Calculated properties

Calculations on P-doped Si$_3$Ge (P-4m2, 6.25% of Ge sites substituted, 7.5×10²⁰ cm⁻³) (chemically ordered alloy, periodic neutral impurities, r2SCAN lattice of the undoped host, spin-orbit coupling neglected) with DFT-r2SCAN (remark: not checked against measurements) yield a free-electron density normalized to the dopant density (n/N$_{dop}$) of 1.
With LAK on r2SCAN geometries, we obtain for InP (F-43m) with Si replacing 1.56% of the In atoms (3.1×10²⁰ cm⁻³) (ordered neutral dopants, r2SCAN+rVV10 lattice parameters of the pristine host, spin-orbit coupling neglected) (remark: not checked against measurements) a free-electron density normalized to the dopant density (n/N$_{dop}$) of 1.
Calculations on SiGe (F-43m) with Bi replacing 3.7% of the Ge atoms (8.7×10²⁰ cm⁻³) (chemically ordered alloy, periodic neutral impurities, r2SCAN lattice of the undoped host, spin-orbit coupling neglected) with TASK on r2SCAN geometries (remark: not checked against measurements) yield a free-electron density normalized to the dopant density (n/N$_{dop}$) of 1.
Calculations on Ge:As (Fd-3m, 3.12 at.% substitutional, N_As = 1.4×10²¹ cm⁻³) (neutral dopants in a periodic supercell, undoped r2SCAN lattice parameters, without SOC, CBM taken at L) with HSE06 on r2SCAN geometries (remark: not checked against measurements) yield a free-electron density normalized to the dopant density (n/N$_{dop}$) of 1.
Calculations on β-Ga2O3 (C2/m) with Ta on 8.33% of the Ga sites (3.2×10²¹ cm⁻³) (periodic array of neutral dopants, site beside 6 O, at the undoped r2SCAN lattice, no spin-orbit coupling) with TASK on r2SCAN geometries (remark: not checked against measurements; one dopant per cell can't show mixed charge states; dopant states pin the Fermi level, so the carrier count is an estimate) yield a free-electron density normalized to the dopant density (n/N$_{dop}$) of 0.40.
With LAK on r2SCAN geometries, we obtain for R3m InGaZnO$_4$ with H substituted for 1.56% of the O atoms (7.7×10²⁰ cm⁻³) (crystal with Ga and Zn in separate layers, periodic array of neutral dopants, site beside 1 Ga and 3 Zn, at the undoped r2SCAN lattice, no spin-orbit coupling) (remark: not checked against measurements) a free-electron density normalized to the dopant density (n/N$_{dop}$) of 1.
Calculations on InAs:Si (F-43m, [Si] = 1.1×10²¹ cm⁻³, 6.25% of the In sublattice) (ordered neutral dopants, r2SCAN+rVV10 lattice parameters of the pristine host, spin-orbit coupling neglected) with HSE06 on r2SCAN geometries (remark: not checked against measurements) yield a free-electron density normalized to the dopant density (n/N$_{dop}$) of 1 and a calculated host bandgap before doping of 0.377 eV.
With DFT-r2SCAN, we obtain for SnO2 (P42/mnm) with Br on 2.08% of the O sites (1.1×10²¹ cm⁻³) (periodic array of neutral dopants, at the undoped r2SCAN lattice, site symmetry m, no spin-orbit coupling) (remark: not checked against measurements; another form is close in energy, and other methods may prefer it) a free-electron density normalized to the dopant density (n/N$_{dop}$) of 1.
Calculations on GaAs:Si (F-43m, [Si] = 1.4×10²¹ cm⁻³, 6.25% of the Ga sublattice) (neutral dopants in a periodic supercell, undoped r2SCAN lattice parameters, without SOC) with HSE06 on r2SCAN geometries (remark: not checked against measurements) yield a free-electron density normalized to the dopant density (n/N$_{dop}$) of 1 and a calculated host bandgap before doping of 1.300 eV.
With HSE06 on r2SCAN geometries, we obtain for In$_2$O$_3$:Ta (Ia-3, 6.25% of In sites, [Ta] = 1.9×10²¹ cm⁻³) (neutral dopants periodically arranged on sites of symmetry 2 with 6-fold oxygen coordination, undoped lattice constants from r2SCAN, SOC omitted) (remark: not checked against measurements; another form is close in energy, and other methods may prefer it; one dopant per cell can't show mixed charge states) a free-electron density normalized to the dopant density (n/N$_{dop}$) of 2.
Calculations on silicon-doped P6₃mc GaN with 1.39% substitution on the gallium sublattice (6.1×10²⁰ dopant atoms/cm³) (neutral dopants in a periodic supercell, undoped r2SCAN lattice parameters, without SOC) with DFT-r2SCAN (remark: not checked against measurements) yield a free-electron density normalized to the dopant density (n/N$_{dop}$) of 1.
With TASK on r2SCAN geometries, we obtain for F-43m 3C-SiC with Sb impurities filling 6.25% of the C sites (N_Sb = 3.0×10²¹ cm⁻³) (neutral dopants in a periodic supercell, undoped r2SCAN lattice parameters, without SOC) (remark: not checked against measurements) a free-electron density normalized to the dopant density (n/N$_{dop}$) of 1.
With HSE06 on r2SCAN geometries, we obtain for heavily doped InGaZnO$_4$ (R3m) in which 3.1×10²¹ zirconium atoms per cm³ replace 25% of the gallium atoms (gallium and zinc occupying different crystal layers, neutral dopant superlattice, r2SCAN cell parameters of the undoped host, SOC excluded) (remark: not checked against measurements) a free-electron density normalized to the dopant density (n/N$_{dop}$) of 1 and a calculated host bandgap before doping of 2.996 eV.
Calculations on GaAs (F-43m) with Sn replacing 3.7% of the Ga atoms (8.1×10²⁰ cm⁻³) (neutral dopants in a periodic supercell, undoped r2SCAN lattice parameters, without SOC) with LAK on r2SCAN geometries (remark: not checked against measurements) yield a free-electron density normalized to the dopant density (n/N$_{dop}$) of 1.
Calculations on Si:As (Fd-3m, 3.12 at.% substitutional, N_As = 1.5×10²¹ cm⁻³) (neutral dopants in a periodic supercell, undoped r2SCAN lattice parameters, without SOC) with DFT-r2SCAN (remark: not checked against measurements) yield a free-electron density normalized to the dopant density (n/N$_{dop}$) of 1.
Calculations on F-43m 3C-SiC with Sb impurities filling 3.7% of the C sites (N_Sb = 1.8×10²¹ cm⁻³) (neutral dopants in a periodic supercell, undoped r2SCAN lattice parameters, without SOC) with DFT-r2SCAN (remark: not checked against measurements) yield a free-electron density normalized to the dopant density (n/N$_{dop}$) of 1.
Calculations on heavily doped InGaZnO$_4$ (R3m) in which 1.4×10²¹ zirconium atoms per cm³ replace 11.1% of the gallium atoms (gallium and zinc occupying different crystal layers, neutral dopant superlattice, r2SCAN cell parameters of the undoped host, SOC excluded) with LAK on r2SCAN geometries (remark: not checked against measurements) yield a free-electron density normalized to the dopant density (n/N$_{dop}$) of 1.
Calculations on InGaZnO4 (R3m) with Ce on 11.1% of the Ga sites (1.4×10²¹ cm⁻³) (crystal with Ga and Zn in separate layers, periodic array of neutral dopants, at the undoped r2SCAN lattice, no spin-orbit coupling) with DFT-r2SCAN (remark: not checked against measurements; one dopant per cell can't show mixed charge states; dopant states pin the Fermi level, so the carrier count is an estimate) yield a free-electron density normalized to the dopant density (n/N$_{dop}$) of 0.26.
Calculations on Zn-site-doped ZnO (P63mc, [Al]/([Al]+[Zn]) = 2.78%, N_Al = 1.2×10²¹ cm⁻³) (neutral dopants in a periodic supercell, undoped r2SCAN lattice parameters, without SOC) with LAK on r2SCAN geometries (remark: not checked against measurements) yield a free-electron density normalized to the dopant density (n/N$_{dop}$) of 1.
Calculations on Si (Fd-3m) with Bi on 0.781% of the Si sites (3.9×10²⁰ cm⁻³) (periodic array of neutral dopants, at the undoped r2SCAN lattice, no spin-orbit coupling) with DFT-r2SCAN (remark: not checked against measurements) yield a free-electron density normalized to the dopant density (n/N$_{dop}$) of 1.
With LAK on r2SCAN geometries, we obtain for 3C-SiC (F-43m) with Sb on 6.25% of the Si sites (3.0×10²¹ cm⁻³) (periodic array of neutral dopants, at the undoped r2SCAN lattice, no spin-orbit coupling) (remark: not checked against measurements) a free-electron density normalized to the dopant density (n/N$_{dop}$) of 1.
With LAK on r2SCAN geometries, we obtain for GaAs (F-43m) with Se on 6.25% of the As sites (1.4×10²¹ cm⁻³) (periodic array of neutral dopants, at the undoped r2SCAN lattice, no spin-orbit coupling) (remark: not checked against measurements) a free-electron density normalized to the dopant density (n/N$_{dop}$) of 1.
With LAK on r2SCAN geometries, we obtain for GaN (P63mc) with Sn on 6.25% of the Ga sites (2.7×10²¹ cm⁻³) (periodic array of neutral dopants, at the undoped r2SCAN lattice, no spin-orbit coupling) (remark: not checked against measurements) a free-electron density normalized to the dopant density (n/N$_{dop}$) of 1.
With DFT-r2SCAN, we obtain for 4H-SiC (P63mc) with Sb on 0.781% of the Si sites (3.8×10²⁰ cm⁻³) (periodic array of neutral dopants, site beside 4 C (hexagonal), at the undoped r2SCAN lattice, site symmetry 3m, no spin-orbit coupling) (remark: not checked against measurements; another form is close in energy, and other methods may prefer it) a free-electron density normalized to the dopant density (n/N$_{dop}$) of 1.